{"formula": "xenon", "sg": "Im-3m, #229", "xc": "PBEsol+D3(BJ)-ATM", "remark": "doubtful", "directional harmonic mean hole mass ⟨1/m_h*⟩⁻¹ [m0]": 1.290}
{"formula": "MgAgInSe2S", "sg": "P1, #1", "case": "ordered P1 structure with 56% unlike-atom pairs", "xc": "DFT-r2SCAN", "effective mass of electrons [m0]": 0.16}
{"formula": "RuPN", "sg": "Cm, #8", "xc": "PET-OMat-S (machine-learned potential)", "polycrystalline transverse sound velocity [km/s]": 4.553, "elastic-constant Debye temperature T_D [K]": 662.5}
{"formula": "HfPdPtAl", "sg": "F-43m", "xc": "HISS", "DOS near E_F (about ±0.2 eV) [states/eV per atom]": 0.386, "average band velocity magnitude at E_F [10⁵ m/s]": 6.463}